Computed values

formula  system  method  remark  result
dried non-crystalline SiO$_2$ with strained, surface-exposed Si and free OH at an areal density of 1.4 nm⁻²  Zr atom (bonded to 3 N and 5 C, and to O of the surface) of intact adsorbed ZrCp(NMe2)3, adsorbate coverage of 0.69 per nm²  r2SCAN+rVV10  one small patch, and a learned potential made the glass; the surface is metastable, as it has a lower form; partly dissociated, with a bond stretched by over 18%; at best metastable, as a reacted form is lower  shortest bond length Zr-N 2.04 Å; longest bond length Zr-N 2.52 Å; shortest bond length Zr-C 2.51 Å; longest bond length Zr-C 2.58 Å; bond length Zr-O (to the surface) 2.07 Å; height above the adsorbate-free surface's top heavy atom 1.4 Å
F-terminated Si(100)-(2×1) (one F per dimer atom)  Zr atom (bonded to 4 N, and to F of the surface) of intact adsorbed Zr(NMe2)4, adsorbate coverage of 0.85 per nm²  r2SCAN+rVV10  at best metastable, as a reacted form is lower  shortest bond length Zr-N 2.00 Å; longest bond length Zr-N 2.42 Å; bond length Zr-F (to the surface) 2.27 Å; height above the adsorbate-free surface's top heavy atom 2.1 Å